Computed values

PBEsol predicts that the band of the wag of NH2 bonded to Hf (one mode per cell) at the reacting site after the step O-HfI3* + NH3 → O-HfI2(NH2)* + HI (earlier: HfI4 binds at O-H and loses I as HI) on hydroxylated (101) face of α-cristobalite SiO2 with 4.9 OH nm⁻² present as single silanols (cell area 1.6 nm²) (remark: not checked against measurements; another conformer than in r2SCAN+rVV10; the product may have lower forms; less sure, as it couples to atoms that were held; rough, from few k-points) has an in-plane infrared intensity Ix + Iy per cell of 150 km/mol.